Calculated properties

DFT-PBEsol run on rhombohedral InGa3AsSb3 (#160), (0001) plane strained biaxially by -1.5% finished: V/N = 27.9 Å³/atom
r2SCAN+SOC run on trigonal GaAl3N2P2 (#156) finished: V/N = 15.3 Å³/atom